Calculations on a (112̄0) slab of 2H-Si₀.₅Ge₀.₅ (film thickness: 9.9 Å, termination: H) with MACE-MPA-0 (machine-learned potential) yield a surface energy referenced to the bulk and molecular H₂ of 0.160 J/m2.
With DFT-PBEsol, we obtain for a (112̄0) slab of trigonal ordered Si₀.₂₅Ge₀.₇₅ (P3m1, #156) (film thickness: 8.0 Å, termination: H) a surface energy referenced to the bulk and molecular H₂ of 0.198 J/m2.
Calculations on the (111) surface of diamond cubic Si (Fd-3m) (6.3 Å film, hydrogen-capped) with DFT-PBE yield a surface energy referenced to the bulk and molecular H₂ of 0.110 J/m2.
With WC, we obtain for a (112̄0) slab of trigonal ordered Ge₀.₇₅Sn₀.₂₅ (P3m1, #156) (film thickness: 8.3 Å, termination: H) (remark: doubtful: it includes the strain energy of another functional's geometry) a surface energy referenced to the bulk and molecular H₂ of 0.242 J/m2.
Calculations on a (110) slab of zinc blende Sn₀.₅Ge₀.₅ (film thickness: 11.0 Å, termination: H) with DFT (r2SCAN) (remark: doubtful: it includes the strain energy of another functional's geometry) yield a surface energy referenced to the bulk and molecular H₂ of 0.420 J/m2.
With SevenNet-0 (machine-learned potential), we obtain for the (10-10) surface of SnC (P63mc) (6.2 Å film, hydrogen-capped) a surface energy referenced to the bulk and molecular H₂ of -0.071 J/m2.
Calculations on the (10-10) surface of 4H-SiC (P63mc) (8.0 Å film, hydrogen-capped) with DFT-PBE yield a surface energy referenced to the bulk and molecular H₂ of -0.079 J/m2.
Calculations on a (010) slab of monoclinic ordered Ge₀.₂₅Si₀.₇₅ (P2₁/m, #11) (film thickness: 7.8 Å, termination: H) with DFT-PBE yield a surface energy referenced to the bulk and molecular H₂ of 0.188 J/m2.